DFT results

Formula	Symmetry	System	experiment	Method	Remark	Result
PdPt2Co3O6	C2/m	(001) biaxial strain, ε∥ = +2.4%, ε⊥ = 0	-	GGA-PBE	-	density of electronic states g(E) within roughly 0.4 eV on either side of the Fermi level 0.310 states/eV per atom
Fe2PtNi9	P4/mmm	-	-	GGA-PBE	-	density of electronic states g(E) within roughly 0.4 eV on either side of the Fermi level 1.092 states/eV per atom; spin polarization P close to the Fermi level -54.36 %; highest spin magnetic moment among all atomic sites 2.894 Bohr magnetons
Ta2TiCo9	P-3m1	-	-	GGA-PBE	-	density of electronic states g(E) within roughly 0.4 eV on either side of the Fermi level 1.198 states/eV per atom
In3Na5O4	Pmm2	-0.5% [010] uniaxial strain	-	GGA-PBE	doubtful	density of electronic states g(E) within roughly 0.4 eV on either side of the Fermi level 0.127 states/eV per atom
tetragonal Mn2Sb	P4/nmm	-1.5% [001] uniaxial strain	unstrained Mn2Sb (Cu2Sb type, P4/nmm): ordered moment = 2.13 μB (for Mn, site M(I))	GGA-PBEsol	-	density of electronic states g(E) within roughly 0.4 eV on either side of the Fermi level 0.918 states/eV per atom; highest spin magnetic moment among all atomic sites 3.263 Bohr magnetons
skutterudite LaRu4P12	-	-0.5% [001] uniaxial strain	-	r²SCAN	-	density of electronic states g(E) within roughly 0.4 eV on either side of the Fermi level 0.204 states/eV per atom; E(ε) − E(0) 0.313 meV atom⁻¹; uniaxial tensile stress (negative in compression) -1.317 GPa
Nb5C6	P63/mcm	on the lattice of Nb5N6	-	optB88-vdW	-	density of electronic states g(E) within roughly 0.4 eV on either side of the Fermi level 0.389 states/eV per atom
Fe5Co6Pt2Ni	P4mm	-	-	optB88-vdW	-	density of electronic states g(E) within roughly 0.4 eV on either side of the Fermi level 0.916 states/eV per atom; spin polarization P close to the Fermi level -47.34 %; highest spin magnetic moment among all atomic sites 2.690 Bohr magnetons
ordered Nb0.75Ta0.25O2	C222	under an applied pressure of 4 GPa	-	GGA-PBE	doubtful: the average over energy may be far from the value at the Fermi level itself, and can even change the other way	density of electronic states g(E) within roughly 0.4 eV on either side of the Fermi level 0.199 states/eV per atom
Ge3Si3C	Cm	-	-	AM05	-	density of electronic states g(E) within roughly 0.4 eV on either side of the Fermi level 0.074 states/eV per atom
TiV2NbO8	C2/m	-	-	GGA-PBEsol	-	density of electronic states g(E) within roughly 0.4 eV on either side of the Fermi level 0.494 states/eV per atom; spin polarization P close to the Fermi level 89.62 %; highest spin magnetic moment among all atomic sites 1.324 Bohr magnetons
rock-salt HgTe	-	-	-	GGA-PBE	-	density of electronic states g(E) within roughly 0.4 eV on either side of the Fermi level 0.472 states/eV per atom
HfWV2O8	Cmm2	-	-	PBEsol+U	-	density of electronic states g(E) within roughly 0.4 eV on either side of the Fermi level 0.271 states/eV per atom; spin polarization P close to the Fermi level 84.58 %; highest spin magnetic moment among all atomic sites 1.827 Bohr magnetons
WTaSeTe3	Pm	-	-	optB88-vdW	-	density of electronic states g(E) within roughly 0.4 eV on either side of the Fermi level 0.482 states/eV per atom
Mo4GaSe4S4	Cm	-0.75% uniaxial strain along [001]	-	GGA-PBEsol	doubtful	density of electronic states g(E) within roughly 0.4 eV on either side of the Fermi level 0.325 states/eV per atom; spin polarization P close to the Fermi level -16.40 %
Th3Tl5	Cmcm	+0.5% biaxial strain in the (001) plane	-	GGA-PBEsol	-	density of electronic states g(E) within roughly 0.4 eV on either side of the Fermi level 0.619 states/eV per atom; E(ε) − E(0) 0.546 meV atom⁻¹; direction-averaged in-plane stress σip (positive for tension) 0.647 GPa